Simulation summary

formula & system & method & remark & result \\
\hline
metathesis reaction WO$_2$Cl$_2$ + BBr$_3$ → WO$_2$BrCl + BBr$_2$Cl in the gas phase & - & transition-state theory with Eckart tunneling on PW6B95-D3(BJ)//ωB97X-D3(BJ) & not checked against measurements & log10 of the rate constant in cm³ molecule⁻¹ s⁻¹ (100 °C, high-pressure limit) -19.8; log10 of the rate constant in cm³ molecule⁻¹ s⁻¹ (200 °C, high-pressure limit) -18.9; log10 of the rate constant in cm³ molecule⁻¹ s⁻¹ (300 °C, high-pressure limit) -18.3; log10 of the rate constant in cm³ molecule⁻¹ s⁻¹ (400 °C, high-pressure limit) -17.8 \\
BBr$_3$ + CH$_3$CH$_2$OH → BBr$_2$OCH$_2$CH$_3$ + HBr (gas-phase protonolysis) & - & transition-state theory with Eckart tunneling on PW6B95-D3(BJ)//ωB97X-D3(BJ) & the same calculation in ωB97M-V missed its lab check on rates & log10 of the rate constant in cm³ molecule⁻¹ s⁻¹ (100 °C, high-pressure limit) -15.7; log10 of the rate constant in cm³ molecule⁻¹ s⁻¹ (200 °C, high-pressure limit) -15.5; log10 of the rate constant in cm³ molecule⁻¹ s⁻¹ (300 °C, high-pressure limit) -15.4; log10 of the rate constant in cm³ molecule⁻¹ s⁻¹ (400 °C, high-pressure limit) -15.2 \\
the gas-phase ligand exchange ZrF4 + BCl3 → ZrClF3 + BCl2F & - & transition-state theory with Eckart tunneling on r²SCAN-D4//ωB97X-D3(BJ) & not checked against measurements; overstated, as the saddle lies below the reactants & log10 of the rate constant in cm³ molecule⁻¹ s⁻¹ (100 °C, high-pressure limit) -12.6; log10 of the rate constant in cm³ molecule⁻¹ s⁻¹ (200 °C, high-pressure limit) -12.8; log10 of the rate constant in cm³ molecule⁻¹ s⁻¹ (300 °C, high-pressure limit) -12.9; log10 of the rate constant in cm³ molecule⁻¹ s⁻¹ (400 °C, high-pressure limit) -13.0 \\
gas-phase protolysis of the aluminum complex Al(CH$_3$CH(CH$_3$)O)(CH$_3$)I by HI to give Al(CH$_3$CH(CH$_3$)O)I2 + CH$_4$ & - & transition-state theory with Eckart tunneling on PW6B95-D3(BJ)//ωB97X-D3(BJ) & the same calculation in ωB97M-V missed its lab check on rates & log10 of the rate constant in cm³ molecule⁻¹ s⁻¹ (100 °C, high-pressure limit) -17.4; log10 of the rate constant in cm³ molecule⁻¹ s⁻¹ (200 °C, high-pressure limit) -16.8; log10 of the rate constant in cm³ molecule⁻¹ s⁻¹ (300 °C, high-pressure limit) -16.3; log10 of the rate constant in cm³ molecule⁻¹ s⁻¹ (400 °C, high-pressure limit) -15.9 \\
HF oxidative addition at Rh(Me-amd)(CO)$_2$ forming RhH(Me-amd)F(CO)$_2$ in the gas phase & Me-amd: N,N'-dimethylacetamidinate & transition-state theory with Eckart tunneling on PW6B95-D3(BJ)//ωB97X-D3(BJ) & the same calculation in ωB97M-V missed its lab check on rates; may be far slower at low pressure & log10 of the rate constant in cm³ molecule⁻¹ s⁻¹ (100 °C, high-pressure limit) -36.7; log10 of the rate constant in cm³ molecule⁻¹ s⁻¹ (200 °C, high-pressure limit) -31.8; log10 of the rate constant in cm³ molecule⁻¹ s⁻¹ (300 °C, high-pressure limit) -28.5; log10 of the rate constant in cm³ molecule⁻¹ s⁻¹ (400 °C, high-pressure limit) -26.1 \\
gas-phase reaction MoCp2 + SiF(OH)(OSiH3)2 → MoH(OSiF(OSiH3)2)Cp2 & second reactant: a molecular model of a silanol beside a fluoride; surface modeled: silica & transition-state theory with Eckart tunneling on PW6B95-D3(BJ)//ωB97X-D3(BJ) & not checked against measurements; needs a change of spin, so may be far slower; another path, which needs no crossing of spins, may set the rate & log10 of the rate constant in cm³ molecule⁻¹ s⁻¹ (100 °C, singlet path, high-pressure limit) -18.6; log10 of the rate constant in cm³ molecule⁻¹ s⁻¹ (200 °C, singlet path, high-pressure limit) -18.4; log10 of the rate constant in cm³ molecule⁻¹ s⁻¹ (300 °C, singlet path, high-pressure limit) -18.2; log10 of the rate constant in cm³ molecule⁻¹ s⁻¹ (400 °C, singlet path, high-pressure limit) -18.0 \\
silyl-transfer reaction MoBr$_4$ + SiHCl$_3$ → Mo(SiCl$_3$)Br$_3$ + HBr in the gas phase & - & transition-state theory with Eckart tunneling on ωB97M-V//ωB97X-D3(BJ) (ωB97X-V for some structures) & not checked against measurements & log10 of the rate constant in cm³ molecule⁻¹ s⁻¹ (100 °C, high-pressure limit) -35.5; log10 of the rate constant in cm³ molecule⁻¹ s⁻¹ (200 °C, high-pressure limit) -31.0; log10 of the rate constant in cm³ molecule⁻¹ s⁻¹ (300 °C, high-pressure limit) -28.1; log10 of the rate constant in cm³ molecule⁻¹ s⁻¹ (400 °C, high-pressure limit) -26.0 \\
the gas-phase addition MoO2(acac)2 + CH3OH → MoO(CH3O)(acac)2(OH) & acac: acetylacetonate & transition-state theory with Eckart tunneling on ωB97M-V//ωB97X-D3(BJ) & not checked against measurements; part of the path wasn't followed, so the barrier may be higher; may be far slower at low pressure & log10 of the rate constant in cm³ molecule⁻¹ s⁻¹ (100 °C, high-pressure limit) -28.4; log10 of the rate constant in cm³ molecule⁻¹ s⁻¹ (200 °C, high-pressure limit) -25.7; log10 of the rate constant in cm³ molecule⁻¹ s⁻¹ (300 °C, high-pressure limit) -23.9; log10 of the rate constant in cm³ molecule⁻¹ s⁻¹ (400 °C, high-pressure limit) -22.6 \\
silyl-transfer reaction IrCl(CO)$_3$ + SiH$_2$Cl$_2$ → Ir(SiHCl$_2$)(CO)$_3$ + HCl in the gas phase & - & transition-state theory with Eckart tunneling on CCSD(T)//ωB97X-D3(BJ) & not checked against measurements; its basis overbinds saddles with such heavy atoms, so the barrier is probably too low & log10 of the rate constant in cm³ molecule⁻¹ s⁻¹ (100 °C, high-pressure limit) -22.1; log10 of the rate constant in cm³ molecule⁻¹ s⁻¹ (200 °C, high-pressure limit) -20.6; log10 of the rate constant in cm³ molecule⁻¹ s⁻¹ (300 °C, high-pressure limit) -19.6; log10 of the rate constant in cm³ molecule⁻¹ s⁻¹ (400 °C, high-pressure limit) -18.8 \\
gas-phase silylation Ni(tmeda)Cl2 + SiH2Cl2 → Ni(SiHCl2)(tmeda)Cl + HCl & tmeda: tetramethylethylenediamine & transition-state theory with Eckart tunneling on PW6B95-D3(BJ)//ωB97X-D3(BJ) (ωB97X-V for some structures) & not checked against measurements; needs a change of spin, so may be far slower & log10 of the rate constant in cm³ molecule⁻¹ s⁻¹ (100 °C, triplet path, high-pressure limit) -32.3; log10 of the rate constant in cm³ molecule⁻¹ s⁻¹ (200 °C, triplet path, high-pressure limit) -28.8; log10 of the rate constant in cm³ molecule⁻¹ s⁻¹ (300 °C, triplet path, high-pressure limit) -26.4; log10 of the rate constant in cm³ molecule⁻¹ s⁻¹ (400 °C, triplet path, high-pressure limit) -24.8 \\
Rh(Me-amd)(CO)$_2$(g) + Br(g) → Rh(CH$_3$NC(CH$_2$)NCH$_3$)(CO)$_2$(g) + HBr(g) & Me-amd: N,N'-dimethylacetamidinate & transition-state theory with Eckart tunneling on PW6B95-D3(BJ)//ωB97X-D3(BJ) & not checked against measurements; the pair may be trapped as a complex & log10 of the rate constant in cm³ molecule⁻¹ s⁻¹ (100 °C, high-pressure limit) -16.9; log10 of the rate constant in cm³ molecule⁻¹ s⁻¹ (200 °C, high-pressure limit) -15.9; log10 of the rate constant in cm³ molecule⁻¹ s⁻¹ (300 °C, high-pressure limit) -15.2; log10 of the rate constant in cm³ molecule⁻¹ s⁻¹ (400 °C, high-pressure limit) -14.7 \\
HfCl$_4$ + HBr → HfBrCl$_3$ + HCl (gas-phase protonolysis) & - & transition-state theory with Eckart tunneling on ωB97M-V//ωB97X-D3(BJ) & this method missed its lab check on rates & log10 of the rate constant in cm³ molecule⁻¹ s⁻¹ (100 °C, high-pressure limit) -17.0; log10 of the rate constant in cm³ molecule⁻¹ s⁻¹ (200 °C, high-pressure limit) -16.1; log10 of the rate constant in cm³ molecule⁻¹ s⁻¹ (300 °C, high-pressure limit) -15.4; log10 of the rate constant in cm³ molecule⁻¹ s⁻¹ (400 °C, high-pressure limit) -15.0 \\
the gas-phase protolysis In(CH3O)(CH3)2 + CH3OH → In(CH3O)2(CH3) + CH4 & - & transition-state theory with Eckart tunneling on ωB97M-V//ωB97X-D3(BJ) & this method missed its lab check on rates & log10 of the rate constant in cm³ molecule⁻¹ s⁻¹ (100 °C, high-pressure limit) -21.9; log10 of the rate constant in cm³ molecule⁻¹ s⁻¹ (200 °C, high-pressure limit) -20.4; log10 of the rate constant in cm³ molecule⁻¹ s⁻¹ (300 °C, high-pressure limit) -19.4; log10 of the rate constant in cm³ molecule⁻¹ s⁻¹ (400 °C, high-pressure limit) -18.6 \\
the gas-phase oxidative addition Cu(acac) + NH3 → CuH(acac)(NH2) & acac: acetylacetonate & transition-state theory with Eckart tunneling on r²SCAN-D4//ωB97X-D3(BJ) & the same calculation in ωB97M-V missed its lab check on rates; needs a change of spin, so may be far slower; may be far slower at low pressure; a path in another spin may be far faster & log10 of the rate constant in cm³ molecule⁻¹ s⁻¹ (100 °C, triplet path, high-pressure limit) -38.5; log10 of the rate constant in cm³ molecule⁻¹ s⁻¹ (200 °C, triplet path, high-pressure limit) -33.1; log10 of the rate constant in cm³ molecule⁻¹ s⁻¹ (300 °C, triplet path, high-pressure limit) -29.5; log10 of the rate constant in cm³ molecule⁻¹ s⁻¹ (400 °C, triplet path, high-pressure limit) -26.9 \\
protonolysis channel of the gas-phase ScBr$_3$ + CH$_3$C(O)OH reaction leading to Sc(CH$_3$C(O)O)Br$_2$ + HBr & - & transition-state theory with Eckart tunneling on PBE0-D3(BJ)//ωB97X-D3(BJ) & the same calculation in ωB97M-V missed its lab check on rates; in ωB97M-V at 300 °C it's limited by collisions, so only an upper bound; overstated, as the saddle lies below the reactants & log10 of the rate constant in cm³ molecule⁻¹ s⁻¹ (100 °C, high-pressure limit) -9.5; log10 of the rate constant in cm³ molecule⁻¹ s⁻¹ (200 °C, high-pressure limit) -9.5; log10 of the rate constant in cm³ molecule⁻¹ s⁻¹ (300 °C, high-pressure limit) -9.4; log10 of the rate constant in cm³ molecule⁻¹ s⁻¹ (400 °C, high-pressure limit) -9.5 \\
metathesis reaction SnCl$_2$ + SiH(CH$_3$)$_3$ → SnHCl + SiCl(CH$_3$)$_3$ in the gas phase & - & transition-state theory with Eckart tunneling on r²SCAN-D4//ωB97X-D3(BJ) & not checked against measurements & log10 of the rate constant in cm³ molecule⁻¹ s⁻¹ (100 °C, high-pressure limit) -22.6; log10 of the rate constant in cm³ molecule⁻¹ s⁻¹ (200 °C, high-pressure limit) -21.0; log10 of the rate constant in cm³ molecule⁻¹ s⁻¹ (300 °C, high-pressure limit) -19.9; log10 of the rate constant in cm³ molecule⁻¹ s⁻¹ (400 °C, high-pressure limit) -19.1 \\